1. BiRhSe [P213]: HSE06 + SOC number density of carriers of each sign without doping at 300 K 1.6e+15 cm^-3, number density of carriers of each sign without doping at 600 K 8.6e+17 cm^-3, number density of carriers of each sign without doping at 900 K 9.7e+18 cm^-3